Computed values

compound	system	theory	remark	average length of the bonds undergoing the stretching vibration [angstrom]	Cartesian spring constant between the bonded atoms along the internuclear axis [eV/Å²]
hydroxylated α-cristobalite SiO₂(101) (single silanols, 4.9 OH/nm²)	band of the antisymmetric C-H stretch of CH3 bonded to O (4 modes per cell) at the reacting site after the step O-H* + SiPh(OMe)3 → O-SiPh(OMe)2* + MeOH, cell area 1.6 nm²	r2SCAN+rVV10	the product may have lower forms	1.091	30.4